formula & symmetry & method & theoretical band gap [eV] \\
\hline
tetragonal Cs$_{2}$VF$_{5}$ & P4/mmm & r²SCAN+U & 2.02 \\